Simulation summary

r2SCAN+rVV10 run on ferroelectric orthorhombic (Pca2_1) Hf0.5Zr0.5O2(111) sandwiched between short-circuited Pt(111) electrodes, 6 cation planes thick, ordered alloy, fcc Pt strained to fit the film, abrupt single-domain model, polarization counted from cubic fluorite, polarized from bottom to top, with one O vacancy just above cation plane 5 from the bottom (by its place in the cubic fluorite), on a site that is fourfold in the bulk, one per 45 Å², neutral cell, planes counted from the interface that the polarization points away from (remark: not checked against measurements; an electrode reconstructed) finished: out-of-plane polar cation–anion displacement δz in cation plane 1 = 0.07 angstrom, out-of-plane polar cation–anion displacement δz in cation plane 2 = 0.12 angstrom, out-of-plane polar cation–anion displacement δz in cation plane 3 = 0.12 angstrom, out-of-plane polar cation–anion displacement δz in cation plane 4 = 0.12 angstrom, out-of-plane polar cation–anion displacement δz in cation plane 5 = 0.13 angstrom, out-of-plane polar cation–anion displacement δz in cation plane 6 = 0.44 angstrom